Computed values

[r²SCAN shifted to the HSE06 gap] PtSc7Cl12 in R-3: theoretical E_onset − Eg = 0.09 eV, E_onset (direct absorption, α = 10/μm) = 1.31 eV, ideal PCE at 0.5 μm absorber thickness (direct transitions only) = 25.3 %
[r²SCAN+rVV10] Ba5GeBr5 in C2/m, monoclinic: electronic DOS at the Fermi energy = 0.31 per eV per atom